* SnF4 surface with (001) orientation, reaction Sn(OCH3)* + F* + Si(CH3)3(OCH3)(g) → Sn(OCH3)2* + SiF(CH3)3(g) at a top Sn atom (originally bonded to 6 F), 1.65 nm² slab cell: r²SCAN+rVV10 (remark: not checked against measurements) reaction energy for uptake of the ligand -0.37 eV
* m-ZrO2(-111) fluorinated to 18.0 F per nm², reaction Zr(hfac)3* + F* + Hhfac(g) → Zr(hfac)4* + HF(g) at a top Zr atom (originally bonded to 6 F; already out on the surface, 6.4 Å from its lattice site), rebuilt surface structure, A_cell = 1.33 nm²: HSE06-D3(BJ)//r²SCAN+rVV10 (remark: not checked against measurements; crowded by its periodic images; the last uptake includes an O atom's return to its site; the surface has many rebuilt forms, and lower ones may exist; the surface is metastable, as it has a lower form) reaction energy for uptake of the ligand 0.58 eV
* CuI surface with (110) orientation, reaction Cu* + I* + CH4(g) → Cu(CH3)* + HI(g) at a top Cu atom (originally bonded to 3 I), 1.52 nm² slab cell: r²SCAN+rVV10 (remark: not checked against measurements; includes a rearrangement of the surface) reaction energy for uptake of the ligand 2.60 eV
* pristine (101) facet of anatase TiO2, reaction Ti(CH3COO)3* + CH3COOH(g) → Ti(CH3COO)4* + H* (on O) at a top Ti atom (originally bonded to 5 O), 1.55 nm² slab cell: ωB97M-V//r²SCAN+rVV10 (remark: not checked against measurements; a state may be metastable; the last uptake includes an O atom's return to its site) reaction energy for uptake of the ligand -1.28 eV
* GaF3(01-12) at its sixfold site, reaction Ga(OCH3)2* + F* + Si(CH3)3(OCH3)(g) → Ga(OCH3)3* + SiF(CH3)3(g) at a top Ga atom (originally bonded to 6 F), 2.01 nm² cell: ωB97M-V//r²SCAN+rVV10 (remark: not checked against measurements; a state may be metastable) reaction energy for uptake of the ligand -0.20 eV
* fluorinated bixbyite In2O3(111) with 3.4 F/nm², reaction In* + F* + Htfac(g) → In(tfac)* + HF(g) (tfac = trifluoroacetylacetonate) at a top In atom (originally bonded to 3 O and 3 F), 1.78 nm² slab cell: HSE06-D3(BJ)//r²SCAN+rVV10 (remark: not checked against measurements; a state may be metastable) reaction energy for uptake of the ligand -0.33 eV
* MnCl2 surface with (10-14) orientation, reaction Mn* + Cl* + NH3(g) → Mn(NH2)* + HCl(g) at a top Mn atom (originally bonded to 5 Cl), 1.58 nm² slab cell: HSE06-D3(BJ)//r²SCAN+rVV10 (remark: not checked against measurements) reaction energy for uptake of the ligand 1.00 eV
* Fe(110) with one atom added on the surface, reaction FeCl2* + pyridine(g) → FeCl2(py)* (py = pyridine) at the added Fe atom (originally bonded to 4 Fe), 1.44 nm² slab cell: RPBE//r²SCAN+rVV10 (remark: not checked against measurements; a state may be metastable) reaction energy for uptake of the ligand -1.02 eV
* (100) ScF3 at the fivefold site, reaction Sc* + PEt3(g) → Sc(PEt3)* at a top Sc atom (originally bonded to 5 F), 1.62 nm² slab cell: HSE06-D3(BJ)//r²SCAN+rVV10 (remark: not checked against measurements; includes a rearrangement of the surface) reaction energy for uptake of the ligand -1.91 eV
* bare MgO(100) surface, reaction Mg(dmae)* + Hdmae(g) → Mg(dmae)2* + H* (on O) (dmae = 2-dimethylaminoethoxide) at a top Mg atom (originally bonded to 5 O), 1.41 nm² slab cell: r²SCAN+rVV10 (remark: not checked against measurements; a state may be metastable; crowded by its periodic images) reaction energy for uptake of the ligand -1.14 eV
* CuCl surface with (110) orientation, reaction Cu* + THF(g) → Cu(THF)* at a top Cu atom (originally bonded to 3 Cl), 1.60 nm² slab cell: r²SCAN+rVV10 (remark: not checked against measurements; the whole slab distorted, so it may not be the real surface) reaction energy for uptake of the ligand -0.86 eV
* SrF2 surface with (111) orientation, reaction Sr* + NH3(g) → Sr(NH3)* at a top Sr atom (originally bonded to 7 F), 1.29 nm² slab cell: HSE06-D3(BJ)//r²SCAN+rVV10 (remark: not checked against measurements) reaction energy for uptake of the ligand -0.56 eV
* fluorinated bixbyite Y2O3(111), with 3.1 F per nm², reaction Y* + F* + HNMe2(g) → Y(NMe2)* + HF(g) at a top Y atom (originally bonded to 3 O and 3 F), 1.94 nm² cell: rev-vdW-DF2//r²SCAN+rVV10 (remark: not checked against measurements) reaction energy for uptake of the ligand 2.01 eV
* beta-PbF2 (111), reaction Pb(OCH3)* + F* + CH3OH(g) → Pb(OCH3)2* + HF(g) at a top Pb atom (originally bonded to 7 F), 1.35 nm² slab cell: r²SCAN+rVV10 (remark: not checked against measurements; may include a rearrangement of the surface) reaction energy for uptake of the ligand 0.66 eV
* fluorine-terminated rutile SnO2(110) at 9.3 F nm⁻², reaction Sn* + pyridine(g) → Sn(py)* (py = pyridine) at a top Sn atom (originally bonded to 5 O and 1 F), 1.29 nm² slab cell: rev-vdW-DF2//r²SCAN+rVV10 (remark: not checked against measurements; a state may be metastable; sensitive to the slab's thickness) reaction energy for uptake of the ligand 0.33 eV
* α-AlF3(01-12), six-coordinated site, reaction Al* + F* + SiBr4(g) → AlBr* + SiFBr3(g) at a top Al atom (originally bonded to 6 F), 1.92 nm² slab cell: HSE06-D3(BJ)//r²SCAN+rVV10 (remark: not checked against measurements) reaction energy for uptake of the ligand -0.16 eV